First-principles data

Crystal & Case & Method & Remark & Transition level above valence band (+1/0) [eV] & Transition level below conduction band (+1/0) [eV] \\
\hline
4H-silicon carbide & S–N complex (S_C–N_i), C(h) site, total magnetization 0 μ_B (q = +1) and 1 μ_B (q = 0), metastable structure at q = 0 & HSE06 & one charge is never the lowest (negative U) & 2.94 & 0.20 \\